monoclinic Cr1 Ge2 O20 Sn7 in C2/m by r²SCAN -> net magnetization 0.07 μ_B/atom